{"compound": "Hf7ZrO16", "space_group": "No. 1", "method": "r²SCAN with independent particles and G0W0's gap, at 230 nm", "birefringence at 230 nm, if that lies below the direct gap": 0.084, "refractive index at 230 nm, if that lies below the direct gap": 2.33}